First-principles data

## ordered TiMoS₂.₅Te₁.₅ [P3m1, trigonal], under uniaxial strain of +2.25% in the [11̄00] direction, other dimensions fixed
rVV10 results
density of electronic states g(E) within roughly 0.4 eV on either side of the Fermi level: 0.492 states/eV per atom
E_strain: 3.373 meV per atom
axial stress under uniaxial loading (tensile positive): 2.274 GPa

## Sc₆As₂PSe₃ [C2/m, monoclinic], uniaxial strain ε = -1.2% along [100]
LDA results
density of electronic states g(E) within roughly 0.4 eV on either side of the Fermi level: 0.379 states/eV per atom
E_strain: 1.391 meV per atom
axial stress under uniaxial loading (tensile positive): -1.947 GPa

## ordered TaSnS₃.₅Se₀.₅ [P3m1, trigonal]
optB86b-vdW results
density of electronic states g(E) within roughly 0.4 eV on either side of the Fermi level: 0.319 states/eV per atom

## Zr2Ta3Al [Cmmm]
HSE06 results
density of electronic states g(E) within roughly 0.4 eV on either side of the Fermi level: 0.917 states/eV per atom
maximum phonon frequency at Γ (simulation cell): 300.4 cm-1

## Sc₅TiW₂Zn₄ [I4mm, tetragonal]
r²SCAN results
density of electronic states g(E) within roughly 0.4 eV on either side of the Fermi level: 1.023 states/eV per atom
maximum phonon frequency at Γ (simulation cell): 256.0 cm-1

## Ta3S2 [I4/mmm]
vdW-DF3-opt2 results
density of electronic states g(E) within roughly 0.4 eV on either side of the Fermi level: 0.540 states/eV per atom

## ordered Zr₀.₅Ti₃.₅CN [Imm2, orthorhombic]
PBEsol results
density of electronic states g(E) within roughly 0.4 eV on either side of the Fermi level: 0.604 states/eV per atom
shear modulus (VRH average): 118.8 GPa
E_Hill: 298.0 GPa
maximum phonon frequency at Γ (simulation cell): 685.8 cm-1
mixing energy relative to Zr₄CN and Ti₄CN in the Cmmm structure: 23.25 meV per atom
polycrystalline Poisson's ratio ν (Hill average): 0.254

## HfNbN2 [P-6m2], 1 + 1 superlattice
rMGGAC results
density of electronic states g(E) within roughly 0.4 eV on either side of the Fermi level: 0.345 states/eV per atom

## SrNiAuZn₂ [Cmcm, orthorhombic]
BEEF-vdW results
density of electronic states g(E) within roughly 0.4 eV on either side of the Fermi level: 0.518 states/eV per atom
shear modulus (VRH average): 17.86 GPa
E_Hill: 48.60 GPa
maximum phonon frequency at Γ (simulation cell): 204.2 cm-1
polycrystalline Poisson's ratio ν (Hill average): 0.360
longitudinal wave velocity of the polycrystalline aggregate: 3.279 km/s

## Ir₃RhIn₄ [Im3̄m, cubic]
HSE06 results
density of electronic states g(E) within roughly 0.4 eV on either side of the Fermi level: 0.406 states/eV per atom
maximum phonon frequency at Γ (simulation cell): 201.8 cm-1

## HfMoGe [Pnma, orthorhombic], uniaxial strain ε = +1% along [010]
HISS results
density of electronic states g(E) within roughly 0.4 eV on either side of the Fermi level: 0.285 states/eV per atom
E_strain: 0.652 meV per atom
axial stress under uniaxial loading (tensile positive): 1.413 GPa

## La₃P₂S [C2/m, monoclinic]
r²SCAN results
density of electronic states g(E) within roughly 0.4 eV on either side of the Fermi level: 0.304 states/eV per atom